Calculated properties

## MoN2NbTi2 (space group Imm2)
GGA-PBEsol results
lowest optical phonon at the zone centre (negative if imaginary): 127.1 cm⁻¹

## 211 MAX phase AlCHf2
r²SCAN results
lowest optical phonon at the zone centre (negative if imaginary): 54.47 cm⁻¹

## BeHg2Te4Zn (space group R3m), biaxial ε∥ = +1.2%, (10-10) plane
MACE-MPA-0 (machine-learned potential) results
lowest optical phonon at the zone centre (negative if imaginary): 21.01 cm⁻¹

## AsPdSb (space group Pmn2_1), biaxial ε∥ = -0.8%, (001) plane
GGA-PBEsol results
lowest optical phonon at the zone centre (negative if imaginary): 78.65 cm⁻¹

## CdHg5S2Se4 (space group P1), biaxial ε∥ = +1%, (001) plane
GGA-PBEsol results
lowest optical phonon at the zone centre (negative if imaginary): 22.60 cm⁻¹

## ordered Cd0.5Zn0.5S0.25Se0.75 (space group R3m)
MACE-MPA-0 (machine-learned potential) results
lowest optical phonon at the zone centre (negative if imaginary): 27.57 cm⁻¹

## Ruddlesden-Popper Ba2O4Sn (space group I4/mmm), uniaxial strain ε = +1% along [110]
GGA-PBEsol results
lowest optical phonon at the zone centre (negative if imaginary): 82.58 cm⁻¹
mean electronic relative permittivity: 4.402
long-wavelength refractive index (mean over directions): 2.098

## Al2PtRu (space group Pmmm)
HSE results
lowest optical phonon at the zone centre (negative if imaginary): 110.1 cm⁻¹

## C2HfTiW (space group R3m)
GGA-PBEsol results
lowest optical phonon at the zone centre (negative if imaginary): 96.39 cm⁻¹

## ordered MgAl0.5Ga1.5O4 (space group R-3m)
r²SCAN results
lowest optical phonon at the zone centre (negative if imaginary): 139.0 cm⁻¹

## Zn2PN3 (space group Cmc21), +2% uniaxial strain along [100], other dimensions held
GGA-PBEsol results
lowest optical phonon at the zone centre (negative if imaginary): 125.8 cm⁻¹
mean electronic relative permittivity: 5.499
long-wavelength refractive index (mean over directions): 2.345

## F6KLaSn (space group P3)
r²SCAN results
lowest optical phonon at the zone centre (negative if imaginary): 48.01 cm⁻¹
mean electronic relative permittivity: 2.747
long-wavelength refractive index (mean over directions): 1.657
birefringence (extraordinary less ordinary index): 0.033